Calculated properties

With PW91, we obtain for CdZnSe$_{2}$ [P3m1] (at 4 GPa) a lowest Γ-point phonon frequency excluding acoustic modes (imaginary reported as negative) of 31.46 cm⁻¹.

Calculations on ZrHf$_{3}$O$_{8}$ [Pmm2] with rSCAN yield a theoretical band-gap energy of 5.08 eV.

Experimentally, unstrained SiC (4H, P63mc) has an electron mass of 0.36 m_e (300 K). With PBEsol+D3, we obtain for 4H-SiC (-1.5% (0001) biaxial strain) an effective mass of electrons of 0.34 m₀.

Calculations on FePtPd$_{6}$ [Cmcm] (same cell size and shape as FePtNi$_{6}$) with DFT (PBEsol) yield an electronic DOS in a window of about ±0.4 eV centered on the Fermi energy of 0.995 states/eV per atom, a spin polarization near the Fermi level of -9.75 % and a max. atomic spin moment m$_{s}$ of 2.843 μB.

Calculations on 1T'-TaTe$_{2}$ [C2/m] (+2.4% (001) biaxial strain) with PBE+D3(BJ) yield an electronic DOS in a window of about ±0.2 eV centered on the Fermi energy of 0.407 states/eV per atom, a strain energy per atom of 9.935 meV/atom and an average in-plane stress (tensile positive) of 2.425 GPa.

With DFT-LDA, we obtain for HfPb$_{4}$Ge$_{5}$ [I$\bar{4}$] (remark: doubtful: the gap is so narrow that the bands may be crossed or inverted) a theoretical E$_{g}$^dir of 0.174 eV.

With PET-MAD-S 1.6 (machine-learned potential), we obtain for TiSnSi8C10 [R3m] an average volume per atom of 11.2 Å³/atom.

With DFT-LDA, we obtain for InSbNAs [P3m1] (same cell size and shape as InGaNAs) a theoretical band-gap energy of 0.00 eV.